ordered MgGa0.5Al1.5O4 (space group R-3m, rhombohedral), neutral vacant O site (next to 3 Al and 1 Mg), 28-atom cell, from the pure elements
functional: DFT (r2SCAN)
E_f: 7.3 eV

(10-10) 4H-SiC surface (space group P6_3mc, hexagonal), 10.7 Å film, hydrogen-capped
functional: rev-vdW-DF2
calculated lowest direct band-gap energy E_dir: 2.601 eV
expt.: bulk SiC (3C, F-43m): smallest direct gap 6.0 eV (298 K)

Ag4TiS4 (space group I-42m, tetragonal)
functional: DFT-PBEsol
hole effective mass (harmonic mean over directions): 1.220 m_e
Voigt–Reuss–Hill shear modulus: 13.67 GPa
Hill-averaged Young's modulus: 37.99 GPa
elastic modulus C11: 100.3 GPa
elastic modulus C12: 54.17 GPa

(100) In2AlAs3 surface (space group I-4m2, tetragonal), 8.4 Å film
functional: PET-OMAD-S (machine-learned potential)
E_surf: 0.6 J/m^2